Calculated properties

vacancy-compensated Si-doped AlN in the layered hexagonal phase, kept flat, with 6.25% Si and 2.08% vacancies per cation site, epitaxially strained to the (0001) plane of the wurtzite phase at -1% biaxial strain, single Al$_{44}$Si$_{3}$N$_{48}$ SQS by r2SCAN (remark: not checked against measurements) => energy relative to the wurtzite film 484.1 meV per formula unit
vacancy-compensated Si-doped Al$_{0.75}$Sc$_{0.25}$N in the layered hexagonal phase, kept flat, with 6.25% Si and 2.08% vacancies per cation site, epitaxially strained to the (0001) plane of the wurtzite phase at +3% biaxial strain, single Al$_{32}$Sc$_{12}$Si$_{3}$N$_{48}$ SQS by LDA (remark: not checked against measurements) => energy relative to the wurtzite film 79.1 meV per formula unit
layered hexagonal (held flat) AlN with Zn on 16.7% of the cation sites and Ti on 16.7% of the cation sites, clamped to the wurtzite phase's (0001) plane at +3% biaxial strain, one quasi-random Al32Zn8Ti8N48 cell by r2SCAN+rVV10 (remark: not checked against measurements) => energy relative to the wurtzite film 141.9 meV per formula unit
layered hexagonal (held flat) AlN with Zr on 6.25% of the cation sites and compensating vacancies on 2.08% of the cation sites, clamped to the wurtzite phase's (0001) plane at +3% biaxial strain, one quasi-random Al44Zr3N48 cell by r2SCAN (remark: not checked against measurements) => energy relative to the wurtzite film 149.5 meV per formula unit
vacancy-compensated Hf-doped Al$_{0.75}$Sc$_{0.25}$N in the layered hexagonal phase, kept flat, with 6.25% Hf and 2.08% vacancies per cation site, epitaxially strained to the (0001) plane of the wurtzite phase at -3% biaxial strain, single Al$_{32}$Sc$_{12}$Hf$_{3}$N$_{48}$ SQS by LDA (remark: not checked against measurements) => energy relative to the wurtzite film 344.7 meV per formula unit
Zn/Hf co-substituted AlN in the layered hexagonal phase, kept flat, with cation-site fractions of 8.33% and 8.33%, respectively, epitaxially strained to the (0001) plane of the wurtzite phase at -3% biaxial strain, single Al$_{40}$Zn$_{4}$Hf$_{4}$N$_{48}$ SQS by r2SCAN+rVV10 (remark: not checked against measurements) => energy relative to the wurtzite film 590.6 meV per formula unit
Ca/Si co-substituted GaN in the layered hexagonal phase, kept flat, with cation-site fractions of 16.7% and 16.7%, respectively, epitaxially strained to the (0001) plane of the wurtzite phase at -2% biaxial strain, single Ga$_{32}$Ca$_{8}$Si$_{8}$N$_{48}$ SQS by LDA (remark: not checked against measurements) => energy relative to the wurtzite film 530.2 meV per formula unit
layered hexagonal (held flat) AlN with Ca on 16.7% of the cation sites and Ti on 16.7% of the cation sites, clamped to the wurtzite phase's (0001) plane at -1% biaxial strain, one quasi-random Al32Ca8Ti8N48 cell by PBEsol (remark: not checked against measurements) => energy relative to the wurtzite film 356.5 meV per formula unit